When the In(OH)2(H2O)–OIn(OH)2(H2O) molecule in water (starting species, no attack yet on the dash-marked bond) is calculated with B3LYP-D4/C-PCM, the In-O bond distance (bond to the leaving group) is 2.160 Å.